Computed values

[r²SCAN+U+rVV10] Br9 K3 Mo2 (No. 176), (10-11) slab, Br termination above K: filled surface states above valence top = 0.28 eV, empty surface states below conduction bottom = 0.16 eV, tensile surface stress averaged over directions = -0.1 N/m
[r²SCAN] Cl4 Na2 Pd1 (No. 130), (001) slab, PdCl4 termination above 4 Na: filled surface states above valence top = 0.19 eV, tensile surface stress averaged over directions = 0.1 N/m
[r²SCAN] Cu1 F6 Sr2 (No. 64), (100) slab, half a plane of Cu termination above 2 F: filled surface states above valence top = 0.49 eV, tensile surface stress averaged over directions = -1.5 N/m
[r²SCAN] double perovskite Sr2CaTeO6, (10-1) slab, O termination above O and O: filled surface states above valence top = 1.25 eV, empty surface states below conduction bottom = 1.33 eV, tensile surface stress averaged over directions = 0.8 N/m
[r²SCAN] Cu1 La1 O2 (No. 194), (10-12) slab, half a plane of O termination above half a plane of O and CuO: filled surface states above valence top = 0.16 eV, empty surface states below conduction bottom = 0.15 eV, tensile surface stress averaged over directions = 0.8 N/m
[r²SCAN] N4 P2 Sn1 (No. 35), (010) slab, half a plane of SnN2 termination above 2 P: filled surface states above valence top = 0.57 eV, empty surface states below conduction bottom = 2.06 eV, tensile surface stress averaged over directions = 0.4 N/m
[r²SCAN] Al10 Ba3 Ge1 O20 (No. 12), (010) slab, 2 O termination above 2 Al: filled surface states above valence top = 0.57 eV, empty surface states below conduction bottom = 0.87 eV, tensile surface stress averaged over directions = -0.9 N/m
[r²SCAN] H2 O8 Se2 Zn1 (No. 14), (011) slab, O (out of H2O) termination above O, Se, 2 H (out of H2O) and 2 O: filled surface states above valence top = 0.39 eV, tensile surface stress averaged over directions = 0.4 N/m
[r²SCAN] Ba1 Cu1 La1 O3 (No. 63), (130) slab, O termination above CuO2: filled surface states above valence top = 0.32 eV, tensile surface stress averaged over directions = 0.6 N/m
[r²SCAN+U+rVV10] Cl7 Cs1 Ti2 (No. 11), (001) slab, CsCl3 termination above Ti2Cl: filled surface states above valence top = 0.14 eV, tensile surface stress averaged over directions = 0.1 N/m
[r²SCAN] Mg2 O8 Sn3 (No. 186), (21-30) slab, O termination above half a plane of O and Sn2O2: filled surface states above valence top = 0.57 eV, empty surface states below conduction bottom = 0.52 eV, tensile surface stress averaged over directions = 0.9 N/m
[r²SCAN] Zr3Pd4Bi2Sb2 (I-42m), (100) surface, ending in 2 Pd over Zr3Bi2Sb2: filled surface states above valence top = 0.15 eV, empty surface states below conduction bottom = 0.17 eV, tensile surface stress averaged over directions = 1.2 N/m
[r²SCAN] Al1 Ca3 N3 (No. 14), (010) slab, 2 Ca termination above Ca: filled surface states above valence top = 0.29 eV, empty surface states below conduction bottom = 1.32 eV, tensile surface stress averaged over directions = 0.7 N/m
[r²SCAN+rVV10] Mg(NO3)2·2H2O (No. 14), (001) slab, O termination above half a plane of O and N: filled surface states above valence top = 0.61 eV, tensile surface stress averaged over directions = 0.1 N/m
[r²SCAN] In1 P1 S4 (No. 82), (001) slab, half a plane of In termination above 2 S: filled surface states above valence top = 0.34 eV, empty surface states below conduction bottom = 0.70 eV, tensile surface stress averaged over directions = -0.4 N/m
[r²SCAN] double perovskite Ba2YSbO6 (No. 225), (110) slab, 2 O termination above Ba2YSbO2: filled surface states above valence top = 0.61 eV, empty surface states below conduction bottom = 1.54 eV, tensile surface stress averaged over directions = -0.2 N/m
[r²SCAN] Cu2 H2 K1 O10 S2 (No. 12), (001) slab, half a plane of KO2 termination above S: filled surface states above valence top = 0.15 eV, tensile surface stress averaged over directions = 0.7 N/m
[r²SCAN] B2 Mg1 O6 Sn1 (No. 148), (10-14) slab, 2 O termination above MgSnB2O2: filled surface states above valence top = 1.06 eV, empty surface states below conduction bottom = 0.51 eV, tensile surface stress averaged over directions = 1.7 N/m
[r²SCAN] Cu1 O1 Sc1 Se1 (No. 129), (101) slab, Se termination above CuO: filled surface states above valence top = 0.90 eV, tensile surface stress averaged over directions = 1.5 N/m
[r²SCAN] Li5TaO5 (C2/m), (001) surface, ending in half a plane of Li over Li and O: filled surface states above valence top = 0.14 eV, tensile surface stress averaged over directions = 0.2 N/m
[r²SCAN] GaRuO4 (P21/c), (001) surface, ending in 2 O over GaRu: filled surface states above valence top = 0.15 eV, tensile surface stress averaged over directions = 1.4 N/m
[r²SCAN] Ag1 F1 (No. 194), (0001) slab, half a plane of F termination above Ag: filled surface states above valence top = 0.17 eV, tensile surface stress averaged over directions = 0.0 N/m
[r²SCAN] Al1 O9 V3 (No. 15), (001) slab, half a plane of AlO termination above O: filled surface states above valence top = 0.39 eV, tensile surface stress averaged over directions = 0.4 N/m
[r²SCAN] In2GeS4 (Pnma), (001) surface, ending in S over S: filled surface states above valence top = 0.13 eV, tensile surface stress averaged over directions = -0.1 N/m